The (110) facet of cubic InSnZn in No. 216 (13.9 Å film) was studied in r²SCAN+rVV10, where its work function equals 4.27 eV.
Within vdW-DF3-opt1, the (10-10) facet of hexagonal Ge₂Rh₃Zr in No. 194 (3.7 Å film) is found to have a work function of 4.75 eV.
The (100) surface of AuAg4In in C2/m (17.3 Å film) was studied in PBEsol (remark: doubtful: the k-mesh, or the interpolation on it, may be too coarse), where its work function equals 4.26 eV.
Within BLYP, the (100) surface of SrMnIrP2 in I-4m2 (7.9 Å film) is found to have a work function of 3.66 eV.
The (110) facet of tetragonal AlMn₅Nb₄ in No. 123 (8.6 Å film) was studied in BEEF-vdW, where its work function equals 4.62 eV.
Within optB88-vdW, the (100) facet of CaBe2Ge2-type Pd₂Sb₂Sr (11.6 Å film) is found to have a work function of 4.05 eV.
A (010) film of Mg3Ga2Al (about 7 Å thick ({001} on the underlying tetragonal axes), with In for the outermost Mg) was studied in r²SCAN, where its work function equals 4.23 eV.
The (10-10) facet of trigonal AuIn₂Ni in No. 164 (10.8 Å film) was studied in BEEF-vdW, where its work function equals 4.15 eV.
Within r²SCAN, the (001) facet of tetragonal La₃Mg₄ in No. 139 (16.5 Å film) is found to have a work function of 2.95 eV.
Within vdW-DF2, the (010) surface of Hf2TiN in Immm (8.1 Å film) is found to have a work function of 3.08 eV.
The (100) facet of orthorhombic P₂PdRb₂ in No. 63 (9.7 Å film) was studied in PBEsol, where its work function equals 2.43 eV.
Within HSE06, the (110) facet of tetragonal AgGaSr₂ in No. 123 (5.4 Å film) is found to have a work function of 2.58 eV.